Simulation summary

Within LDA, Pb2GeSeTe2 in Imm2 is found to have a reciprocal of the direction-averaged inverse hole effective mass of 0.094 m0.